DFT results

When La2AlRuO6 (space group P21/c) is calculated with r²SCAN, the calculated band gap is 0.38 eV. When Ca7CuMg16F48 (space group #12) is calculated with r²SCAN0 (remark: the magnetic order is undecided), the maximum atomic magnetic moment μ_max is 0.88 μB and the saturation magnetic polarisation Js is 0.01 T. We ran r²SCAN+rVV10 on K2ZnZrSe3S (space group #8) and found that its shear modulus G is 23 GPa and its Young's modulus is 59 GPa. When Li9Ti20N30 (space group C2/m) is calculated with r²SCAN, the enthalpy of formation is -1.58 eV atom⁻¹.